{"formula": "HfScIr2", "sg": "Pm-3m", "xc": "r2SCAN meta-GGA", "density [g/cm³]": 14.74, "mean distance to the nearest neighbour [Å]": 2.800, "lattice constant a [Å]": 6.495}
{"formula": "YAgSn", "sg": "P63mc", "case": "+3.6% biaxial strain in the (0001) plane, other dimensions held", "xc": "r2SCAN meta-GGA", "density of states within about 0.2 eV of the Fermi level [states/eV per atom]": 0.147, "energy relative to the unstrained cell [meV/atom]": 36.78, "mean in-plane stress, positive in tension [GPa]": 6.279}
{"formula": "orthorhombic BAl3P2As2", "sg": "Cmm2", "xc": "DFT (PBEsol)", "volume [Å³/atom]": 19.2}
{"formula": "monoclinic PbSi4C4Sn", "sg": "Cm", "xc": "DFT (PBEsol)", "volume [Å³/atom]": 13.6}
{"formula": "monoclinic Ag8SbP2", "sg": "C2/m", "xc": "PET-OMat-S (machine-learned potential)", "lowest optical phonon at the zone centre (negative if imaginary) [cm⁻¹]": 14.21}
{"formula": "monoclinic Ag2ZnSi2", "sg": "C2/m", "xc": "r2SCAN meta-GGA", "lattice constant a [Å]": 5.500, "lattice constant b [Å]": 7.120, "lattice constant c [Å]": 4.713, "density [g/cm³]": 6.249, "mean distance to the nearest neighbour [Å]": 2.473, "β of the conventional cell [°]": 103.8}
{"formula": "trigonal LuCuP2Se6", "sg": "P-31c", "xc": "B3LYP", "calculated band gap [eV]": 2.36}
{"formula": "tetragonal MnAl", "sg": "P4/mmm", "case": "-1.5% [001] uniaxial strain", "xc": "DFT (PBEsol)", "net moment [μB/atom]": 1.14}